DFT results

Calculations on AuBa2Cu (Amm2, no. 38) with LAK yield a N(E) within ~0.2 eV of EF of 0.736 states/eV per atom and an average Fermi velocity of 4.240 10⁵ m/s.